DFT results

Ir2HfSn [P63/mmc], 193Ir nuclear gamma resonance (NGR) spectrum
functional: r2SCAN meta-GGA
isomer shift at Ir nuclei with respect to a metallic Ir absorber: 0.13 mm/s

Rb2CuIrCl6 [P-3m1], 193Ir nuclear gamma resonance (NGR) spectrum
functional: r2SCAN+rVV10
isomer shift at Ir nuclei with respect to a metallic Ir absorber: -2.18 mm/s

Sc2IrPt [P4/mmm], 193Ir nuclear gamma resonance (NGR) spectrum
functional: r2SCAN meta-GGA
isomer shift at Ir nuclei with respect to a metallic Ir absorber: 1.23 mm/s

Sr2Ni3IrAs4 [P-4m2], 193Ir nuclear gamma resonance (NGR) spectrum
functional: r2SCAN meta-GGA
isomer shift at Ir nuclei with respect to a metallic Ir absorber: -0.73 mm/s

Sc4MgIr2Cu [R-3m], 193Ir Mössbauer spectrum
functional: r2SCAN meta-GGA
isomer shift at Ir nuclei with respect to a metallic Ir absorber: 1.91 mm/s

MgZrIr2 [P4/mmm], 193Ir nuclear gamma resonance (NGR) spectrum
functional: r2SCAN meta-GGA
isomer shift at Ir nuclei with respect to a metallic Ir absorber: 0.61 mm/s

Co2Ir [P6/mmm], 193Ir Mössbauer spectrum
functional: r2SCAN meta-GGA
isomer shift at Ir nuclei with respect to a metallic Ir absorber: 0.48 mm/s

Ti6RhIr [Cmmm], 193Ir nuclear gamma resonance (NGR) spectrum
functional: r2SCAN meta-GGA
isomer shift at Ir nuclei with respect to a metallic Ir absorber: 1.59 mm/s

Ti3RhIr2 [P4/mmm], 193Ir nuclear gamma resonance (NGR) spectrum
functional: r2SCAN meta-GGA
isomer shift at Ir nuclei with respect to a metallic Ir absorber: 1.35 mm/s

Ir2FeSi [P4/mmm], 193Ir nuclear gamma resonance (NGR) spectrum
functional: r2SCAN meta-GGA
isomer shift at Ir nuclei with respect to a metallic Ir absorber: -0.22 mm/s

Y6IrS5 [C2/m], 193Ir Mössbauer spectrum
functional: r2SCAN meta-GGA
isomer shift at Ir nuclei with respect to a metallic Ir absorber: 3.40 mm/s

BaIrN [P42/mmc], 193Ir nuclear gamma resonance (NGR) spectrum
functional: r2SCAN meta-GGA
isomer shift at Ir nuclei with respect to a metallic Ir absorber: 1.90 mm/s